Simulation summary

| crystal | case | functional | remark | result |
|---|---|---|---|---|
| bare Ru(0001) | reaction [C6H13S]* + Ru(tmm)(CO)3 → [C6H13S]Ru(tmm)(CO)2* + CO (Ru(tmm)(CO)3 = tricarbonyl(trimethylenemethane)ruthenium) at a full inhibitor layer of hexanethiol (bound by HexSH → C6H13S* + ½ H2; 5.7 per nm²), 1.57 nm² cell, gas at 10 Pa | transition-state theory on r2SCAN+rVV10 | not checked against measurements; a higher saddle may lie on the way; from a constrained structure, not a true saddle; with estimated vibrations | Arrhenius activation energy referenced to the adsorbed state at 250 °C 2.33 eV; log₁₀ of the Arrhenius prefactor for the surface reaction starting from the adsorbed state, in s⁻¹, at 250 °C 12.5; log10[k(250 °C)/s⁻¹] for the adsorbed precursor state reacting -10.0; log10 of the reaction probability at 250 °C -25.9 |
| amorphous SiO2 film surface with an areal OH density of 4.1/nm² | reaction O-H* + Ru(PhEt)(Et-chd) → O-Ru(PhEt)(Et-chd·H)* (Ru(PhEt)(Et-chd) = (1-ethyl-1,4-cyclohexadiene)(ethylbenzene)ruthenium) at a full inhibitor layer of bis(dimethylamino)dimethylsilane (bound by SiMe2(NMe2)2 + H* → SiC4H12N* + C2H7N; 2.1 per nm²), less one molecule per cell,, in-plane cell area 1.45 nm², pressure of the gas 10 Pa | transition-state theory on r2SCAN+rVV10 | not checked against measurements; a spectator ligand has slipped on or left its metal; one patch of a glass that a learned potential made; the reference layer relaxed to a lower form; the slab has a lower form; with estimated vibrations | Arrhenius activation energy referenced to the adsorbed state at 250 °C 1.83 eV; log₁₀ of the Arrhenius prefactor for the surface reaction starting from the adsorbed state, in s⁻¹, at 250 °C 13.0; log10[k(250 °C)/s⁻¹] for the adsorbed precursor state reacting -4.7; base-10 logarithm of the reverse rate coefficient in s⁻¹ at 250 °C 5.7; log10 of the forward rate per site in s⁻¹ at 250 °C, ignoring the reverse reaction -10.7 |
| amorphous Al2O3 film surface with an areal OH density of 7.2/nm² | reaction [C6H6N]* + HfCl4 → Cl* + [C6H6N]HfCl3 at a full inhibitor layer of aniline (bound by aniline + OH* → C6H6N* + H2O; 4.5 per nm²), in-plane cell area 1.11 nm², pressure of the gas 10 Pa | transition-state theory on r2SCAN+rVV10 | not checked against measurements; from a constrained structure, not a true saddle; one patch of a glass that a learned potential made; the constraint may raise the top; the slab has a lower form; the true top may be higher; with estimated vibrations | Arrhenius activation energy referenced to the adsorbed state at 250 °C 2.12 eV; log₁₀ of the Arrhenius prefactor for the surface reaction starting from the adsorbed state, in s⁻¹, at 250 °C 12.5; log10[k(250 °C)/s⁻¹] for the adsorbed precursor state reacting -7.9; log10 of the reaction probability at 250 °C -22.3 |
| amorphous Si3N4 with surface densities of 4.3 NH2 and 4.3 NH per nm² | reaction N-H* + MoOF4 → N-MoOF3* + HF at a full inhibitor layer of acetylacetone (enol) (bound by Hacac + NH2* → C5H7O2* + NH3; 3.4 per nm²), less one molecule per cell,, in-plane cell area 1.16 nm², pressure of the gas 10 Pa | transition-state theory on rev-vdW-DF2//r2SCAN+rVV10 | not checked against measurements; its edge-sharing tetrahedra may be unusually reactive; one patch of a glass that a learned potential made; the slab has a lower form; with estimated vibrations | Arrhenius activation energy referenced to the adsorbed state at 400 °C 1.82 eV; log10[k(400 °C)/s⁻¹] for the adsorbed precursor state reacting -0.4; log10 of the reaction probability at 400 °C -10.1 |
| amorphous HfO2 with 6.7 OH per nm² | reaction O-H* + Hf(NMe2)4 → O-Hf(NMe2)3* + HNMe2 (Hf(NMe2)4 = tetrakis(dimethylamido)hafnium) at a full inhibitor layer of hexamethyldisilazane (bound by SiMe3(NHSiMe3) + H* → SiC3H9* + SiC3H11N; 2.5 per nm²), less one molecule per cell,, 1.19 nm² cell, gas at 10 Pa | transition-state theory on ωB97M-V//r2SCAN+rVV10 | not checked against measurements; from a constrained structure, not a true saddle; one patch of a glass that a learned potential made; the top may be a constrained point on the way into the layer; with estimated vibrations | Arrhenius activation energy referenced to the adsorbed state at 250 °C 0.15 eV; log10[k(250 °C)/s⁻¹] for the adsorbed precursor state reacting 10.6; base-10 logarithm of the reverse rate coefficient in s⁻¹ at 250 °C 9.6; log10 of the reaction probability at 250 °C 0.0 |